Calculated properties

crystal, space group, system, method, result
Pt2Ni9Ge, I4/mmm, I4/mmm order with 67% unlike pairs, GGA-PBEsol, energy difference ΔE with respect to the P4/mmm ordered configuration 1.157 meV per atom; VRH Poisson's ratio 0.325; polycrystalline P-wave velocity 5.424 km/s; polycrystalline transverse sound velocity 2.760 km/s; Debye temperature derived from elastic moduli 408.8 K
HBr, Fm-3m, under 1.5 GPa, HSE, calculated band gap 0.00 eV